Simulation summary

tin(II) telluride (SnTe), nanosheet, -1.5% uniaxial strain in its plane, at right angles to a shortest lattice vector
functional: HSE06@PBE
remark: doubtful: the k-points may have missed a band edge, or a crossing of bands
ionization energy: 3.9 eV